Computed values

We ran r²SCAN-D4//ωB97X-D3(BJ) on electron-impact polar dissociation of SnCl gas to Cl⁻ + Sn⁺ (remark: not checked against measurements) and found that its thermochemical threshold Eth(0 K) is 7.64 eV.
We ran r2SCAN meta-GGA on nitrogen substituting for oxygen in amorphous indium gallium zinc oxide (In:Ga:Zn = 4:1:1) (Fermi level at the conduction band edge, reference states ½N2 and ½O2, oxygen site with original nearest neighbors Ga (2.07 Å) and In (2.18, 2.19, 2.20 Å)) (remark: a learned potential made the glass; not checked against measurements, and a related check on crystals missed; a single hole may be bound too weakly; one site in one model) and found that its formation energy of the defect in the 0 charge state is 4.92 eV.
We ran PBEsol ΔSCF on r²SCAN+rVV10 geometries on a surface Ru atom (bonded to 9 Ru, and to Ta of the adsorbate; level with the adsorbate-free surface's top heavy atom) beside the adsorbed product of the step TaCl5 → TaCl4* + Cl* on bare Ru(0001) (coverage 0.99 per nm²) (remark: its lab check passed, but had no case like this; the product may have lower forms) and found that its Fermi-referenced Ru 3d5/2 XPS binding energy calibrated to a single measured peak is 279.71 eV and its Ru 3d5/2 binding energy shift relative to the substrate peak is -0.29 eV.
We ran ωB97X-D3(BJ) on gaseous MoO(OSi(NH2)3)(OH)Br2 and found that its electric dipole magnitude is 5.99 D.
When the band of the antisymmetric Si-H stretch of SiH3 bonded to Ge (2 modes per cell) at the reacting site after the step Si2H6(g) → SiH3* + SiH3* (at two bonded surface atoms (bare Ge and bare Ge)) on otherwise H-covered Si(110) (1.3 nm² cell) is calculated with r²SCAN+rVV10 (remark: the product may have lower forms), the intensity-weighted mean harmonic frequency is 2206 1/cm, the Morse-corrected vibrational frequency is 2129 1/cm and the harmonic wavenumber with deuterium substituted for hydrogen is 1593 1/cm.
When a parallel bilayer of Bi2Se3 on InSe sliding from AbbA BcAbC to AbbA CaBcA stacking (stacking order: bottom → top, anions: uppercase, in-plane lattices: strained to match) is calculated with optB86b-vdW (remark: not checked against measurements), the lattice parameter is 4.083 angstrom, the change in the electrostatic potential step (top vacuum minus bottom vacuum) is 19.9 mV and the switchable 2D polarisation (half the magnitude of the change in vertical dipole per unit area) is 0.088 pC/m.
We ran r²SCAN+rVV10 on a free-standing (100) film of 8 cation layers cut from anatase (I41/amd) TiO2 (2×1 cell, with 10 H2O taken up on each face per 72 Å² cell) (remark: not checked against measurements) and found that its average bond length of 2-fold coordinated surface O is 1.86 angstrom, its Bader partial charge averaged over surface oxygen atoms bridging 2 cations is -1.12 e, its average bond length of 3-fold coordinated surface O is 1.97 angstrom, its Bader partial charge averaged over surface oxygen atoms bridging 3 cations is -1.20 e, its average metal–OH bond length of surface μ_1-OH is 1.90 angstrom and its mean Bader charge of surface μ_1-OH is -0.61 e.
When Pt at the Ga position in GaInZnO4 [R3m] is calculated with r2SCAN meta-GGA, the distance between Pt and its nearest neighbor O in the -1 charge state is 2.01 angstrom and the magnitude of the Pt displacement from its lattice site for defect charge -1 is 0.51 angstrom.